{"formula": "Mg2NCl", "sg": "R-3m", "xc": "DFT-r2SCAN", "calculated VBM–CBM gap [eV]": 3.1}